DFT-LDA gives an SnS-type monolayer of Sn2SeTe (Sn and Se above, Sn and Te below) (relaxed from a polar start) (remark: not checked against measurements) a lattice parameter (armchair) of 4.382 Å, a zigzag lattice parameter azz of 4.313 Å, a vertical distance between the topmost and bottommost atoms of 2.90 Å, a ferroelectric displacement of the metal atoms in the armchair direction of 0.171 Å, a 2D polarization (in-plane) of 171 pC/m and a ΔV (vacuum above minus vacuum below) of -0.004 V.